Calculated properties

Cs2MnSnCl6 [Fm-3m] by HSE06 hybrid DFT -> average volume per atom 30.9 Å³/atom
Li3Mg3AlP4 [F-43m] by r2SCANh -> average volume per atom 18.9 Å³/atom
SrAu4S3 [Pnma] by r2SCAN meta-GGA -> average volume per atom 22.9 Å³/atom
NaAgZr2N2S2 [Pm] by r2SCANh -> average volume per atom 17.0 Å³/atom
CaIn [Pm-3m] by r2SCAN meta-GGA -> average volume per atom 28.2 Å³/atom
Al2RuO5 [C2/c] by r2SCAN+U -> average volume per atom 9.5 Å³/atom
Zr2Zn2Sn [C2/m] by r2SCAN meta-GGA -> average volume per atom 19.4 Å³/atom
KV4O8(PO4)·4H2O [P2/c] by r2SCAN+U -> average volume per atom 11.1 Å³/atom
Ag2ZnSnS3 [C2] by r2SCAN+rVV10 -> average volume per atom 20.7 Å³/atom
CdGa4O4 [P2_1/c] by r2SCAN meta-GGA -> average volume per atom 16.1 Å³/atom
NdTb2O5 [R-3m] by r2SCAN meta-GGA -> average volume per atom 14.3 Å³/atom
Sr9Sm6Al6Tc4O35 [Immm] by r2SCAN meta-GGA -> average volume per atom 12.1 Å³/atom